DFT results

| Crystal | Case | Method | Remark | Core-level C 1s binding energy (from the vacuum level of the adsorbate-free surface, calibrated to one measured line) [eV] |
|---|---|---|---|---|
| SiO₂ (amorphous, 4.1 surface OH per nm²) | C atom (in C6H16HfN2; bonded to 3 H and N; one of 2 alike) of the adsorbed product of the step O-H* + O-Hf(NEtMe)3* → (O)2Hf(NEtMe)2* + HNEtMe (earlier: Hf(NEtMe)4 binds at O-H and loses NEtMe as HNEtMe), adsorbate coverage of 0.69 per nm² | HSE06 ΔSCF on r²SCAN+rVV10 geometries | its lab check passed, but had no case like this; one small patch, and a learned potential made the glass; the surface is metastable, as it has a lower form; the product may have lower forms | 290.97 |